SbAsTe3 (C2/m) by QSGW → minimum direct band gap (QSGW) 0.57 eV
La2I3Cl3 (P-6) by QSGW → minimum direct band gap (QSGW) 5.36 eV